Within RPBE//rev-vdW-DF2, the reaction Cu(acac)2(g) → Cu(s) + 15/8 CH3CCH(g) + 2 CH2CO(g) + 3/8 CO2(g) + 5/4 H2O(g) (acac: acetylacetonate) (remark: this method missed its lab check, putting depositions too far uphill) is found to have a reaction energy (electronic) of 4.56 eV, a Gibbs free energy of reaction at 200 °C and 1 bar partial pressure of each gas of 0.55 eV, a Gibbs free energy of reaction at 300 °C and 1 bar partial pressure of each gas of -0.19 eV and a Gibbs free energy of reaction at 400 °C and 1 bar partial pressure of each gas of -0.93 eV. Within rev-vdW-DF2, TiBr4(g) + 2 SiHCl3(g) + 4 H2(g) → TiSi2(s) + 4 HBr(g) + 6 HCl(g) (remark: this method missed its lab check, putting depositions too far uphill) is found to have a reaction energy (electronic) of 7.64 eV, a Gibbs free energy of reaction at 200 °C and 1 bar partial pressure of each gas of 5.56 eV, a Gibbs free energy of reaction at 300 °C and 1 bar partial pressure of each gas of 5.14 eV and a Gibbs free energy of reaction at 400 °C and 1 bar partial pressure of each gas of 4.73 eV. Within RPBE//rev-vdW-DF2, the reaction Mo((CH3)3CN)2Cl2(g) + SiH4(g) → Mo(s) + 2 CH3C(CH2)CH3(g) + SiCl2(g) + 3 H2(g) + N2(g) (remark: this method missed its lab check, putting depositions too far uphill) is found to have a reaction energy (electronic) of 2.04 eV, a Gibbs free energy of reaction at 200 °C and 1 bar partial pressure of each gas of -1.90 eV, a Gibbs free energy of reaction at 300 °C and 1 bar partial pressure of each gas of -2.61 eV and a Gibbs free energy of reaction at 400 °C and 1 bar partial pressure of each gas of -3.33 eV. the reaction 3 Al(C2H5)3(g) + Ni(CH2CHCH2)2(g) → NiAl(s) + 2 Al(CH2CHCH2)(C2H5)2(g) + 5 C2H4(g) + 5/2 H2(g) was studied in optB88-vdW//rev-vdW-DF2 (remark: this method missed its lab check, putting depositions too far uphill), where its reaction energy (electronic) equals 2.27 eV, its Gibbs free energy of reaction at 200 °C and 1 bar partial pressure of each gas equals -1.69 eV, its Gibbs free energy of reaction at 300 °C and 1 bar partial pressure of each gas equals -2.38 eV and its Gibbs free energy of reaction at 400 °C and 1 bar partial pressure of each gas equals -3.07 eV. the reaction Co(tmeda)Cl2(g) + 2 Zn(C2H5)2(g) → Co(s) + 2 Zn(C2H5)Cl(g) + CH3N(CH3)CHCHN(CH3)CH3(g) + C2H4(g) + C2H6(g) + H2(g) (tmeda: tetramethylethylenediamine) was studied in RPBE//rev-vdW-DF2 (remark: this method missed its lab check, putting depositions too far uphill), where its reaction energy (electronic) equals -0.62 eV, its Gibbs free energy of reaction at 200 °C and 1 bar partial pressure of each gas equals -2.97 eV, its Gibbs free energy of reaction at 300 °C and 1 bar partial pressure of each gas equals -3.39 eV and its Gibbs free energy of reaction at 400 °C and 1 bar partial pressure of each gas equals -3.80 eV. the reaction 12 HfCpCl3(g) + 4 NH3(g) → Hf3N4(s) + 9 HfCl4(g) + 12 CpH(g) was studied in rev-vdW-DF2 (remark: this method missed its lab check, putting depositions too far uphill), where its reaction energy (electronic) equals 8.17 eV, its Gibbs free energy of reaction at 200 °C and 1 bar partial pressure of each gas equals 3.98 eV, its Gibbs free energy of reaction at 300 °C and 1 bar partial pressure of each gas equals 3.30 eV and its Gibbs free energy of reaction at 400 °C and 1 bar partial pressure of each gas equals 2.65 eV. the reaction Ni(CH2CHCH2)Cp(g) + 3/2 Si2H6(g) → NiSi2(s) + CpH(g) + SiH3CH2CHCH2(g) + 5/2 H2(g) was studied in rev-vdW-DF2 (remark: this method missed its lab check, putting depositions too far uphill), where its reaction energy (electronic) equals -2.37 eV, its Gibbs free energy of reaction at 200 °C and 1 bar partial pressure of each gas equals -3.41 eV, its Gibbs free energy of reaction at 300 °C and 1 bar partial pressure of each gas equals -3.63 eV and its Gibbs free energy of reaction at 400 °C and 1 bar partial pressure of each gas equals -3.84 eV. the reaction Sc(N(CH3)2)3(g) + SiH4(g) → ScSi(s) + 3 CH3NCH2(g) + 7/2 H2(g) was studied in r²SCAN+rVV10//rev-vdW-DF2 (remark: this method missed its lab check, putting depositions too far uphill), where its reaction energy (electronic) equals 2.99 eV, its Gibbs free energy of reaction at 200 °C and 1 bar partial pressure of each gas equals -0.31 eV, its Gibbs free energy of reaction at 300 °C and 1 bar partial pressure of each gas equals -0.89 eV and its Gibbs free energy of reaction at 400 °C and 1 bar partial pressure of each gas equals -1.48 eV. Within optB88-vdW//rev-vdW-DF2, the platinum film growth reaction Pt(CH3)2(CO)2(g) + 2 H2O(g) → Pt(s) + 4 CO(g) + 5 H2(g) (remark: this method missed its lab check, putting depositions too far uphill) is found to have a reaction energy (electronic) of 4.46 eV, a Gibbs free energy of reaction at 200 °C and 1 bar partial pressure of each gas of -0.14 eV, a Gibbs free energy of reaction at 300 °C and 1 bar partial pressure of each gas of -0.87 eV and a Gibbs free energy of reaction at 400 °C and 1 bar partial pressure of each gas of -1.61 eV. Within r²SCAN+rVV10//rev-vdW-DF2, the reaction Ni(EtCp)2(g) + SiH4(g) → NiSi(s) + 2 cyclo[C(CHCH3)CHCHCHCH](g) + 3 H2(g) (remark: this method missed its lab check, putting depositions too far uphill) is found to have a reaction energy (electronic) of 0.91 eV, a Gibbs free energy of reaction at 200 °C and 1 bar partial pressure of each gas of -1.29 eV, a Gibbs free energy of reaction at 300 °C and 1 bar partial pressure of each gas of -1.68 eV and a Gibbs free energy of reaction at 400 °C and 1 bar partial pressure of each gas of -2.07 eV. the reaction Ru(Me-amd)2(CO)2(g) + 3/2 SiH4(g) → Ru(s) + 3/2 SiH3N(C(CH3)(NCH3))(CH3)(g) + 1/2 C2H6(g) + CH2NH(g) + 2 CO(g) (Me-amd: N,N'-dimethylacetamidinate) was studied in optB88-vdW//rev-vdW-DF2 (remark: this method missed its lab check, putting depositions too far uphill), where its reaction energy (electronic) equals 1.55 eV, its Gibbs free energy of reaction at 200 °C and 1 bar partial pressure of each gas equals -0.39 eV, its Gibbs free energy of reaction at 300 °C and 1 bar partial pressure of each gas equals -0.78 eV and its Gibbs free energy of reaction at 400 °C and 1 bar partial pressure of each gas equals -1.17 eV. Within optB88-vdW//rev-vdW-DF2, the reaction Co(acac)2(g) + 2 SiHCl3(g) + 3 H2(g) → CoSi2(s) + 2 CH3CCC(CH3)O(g) + 6 HCl(g) + 2 H2O(g) (acac: acetylacetonate) (remark: this method missed its lab check, putting depositions too far uphill) is found to have a reaction energy (electronic) of 7.24 eV, a Gibbs free energy of reaction at 200 °C and 1 bar partial pressure of each gas of 3.76 eV, a Gibbs free energy of reaction at 300 °C and 1 bar partial pressure of each gas of 3.04 eV and a Gibbs free energy of reaction at 400 °C and 1 bar partial pressure of each gas of 2.33 eV. Within r²SCAN+rVV10//rev-vdW-DF2, the reaction Ni(CH2CHCH2)Cp(g) + 16 N2O(g) → Ni(s) + 8 CO2(g) + 5 H2(g) + 16 N2(g) (remark: this method missed its lab check, putting depositions too far uphill) is found to have a reaction energy (electronic) of -38.67 eV, a Gibbs free energy of reaction at 200 °C and 1 bar partial pressure of each gas of -48.07 eV, a Gibbs free energy of reaction at 300 °C and 1 bar partial pressure of each gas of -49.72 eV and a Gibbs free energy of reaction at 400 °C and 1 bar partial pressure of each gas of -51.40 eV. Within r²SCAN+rVV10//rev-vdW-DF2, the reaction Ru(EtCp)2(g) + AlH3(N(CH3)3)(g) → RuAl(s) + 3/2 CH3CCH(g) + 23/4 C2H4(g) + HCN(g) (remark: this method missed its lab check, putting depositions too far uphill) is found to have a reaction energy (electronic) of 6.41 eV, a Gibbs free energy of reaction at 200 °C and 1 bar partial pressure of each gas of 0.89 eV, a Gibbs free energy of reaction at 300 °C and 1 bar partial pressure of each gas of -0.18 eV and a Gibbs free energy of reaction at 400 °C and 1 bar partial pressure of each gas of -1.24 eV. the reaction Ir(C2H4)2(acac)(g) → Ir(s) + 13/4 C2H4(g) + 2 CO(g) + 1/2 CH4(g) (acac: acetylacetonate) was studied in r²SCAN+rVV10//rev-vdW-DF2 (remark: this method missed its lab check, putting depositions too far uphill), where its reaction energy (electronic) equals 3.02 eV, its Gibbs free energy of reaction at 200 °C and 1 bar partial pressure of each gas equals -0.93 eV, its Gibbs free energy of reaction at 300 °C and 1 bar partial pressure of each gas equals -1.67 eV and its Gibbs free energy of reaction at 400 °C and 1 bar partial pressure of each gas equals -2.40 eV. the reaction MoH2Cp2(g) + 2 SiH4(g) → MoSi2(s) + 10/3 C2H2(g) + 10/3 CH4(g) was studied in RPBE//rev-vdW-DF2 (remark: this method missed its lab check, putting depositions too far uphill), where its reaction energy (electronic) equals 0.60 eV, its Gibbs free energy of reaction at 200 °C and 1 bar partial pressure of each gas equals -1.84 eV, its Gibbs free energy of reaction at 300 °C and 1 bar partial pressure of each gas equals -2.42 eV and its Gibbs free energy of reaction at 400 °C and 1 bar partial pressure of each gas equals -2.99 eV.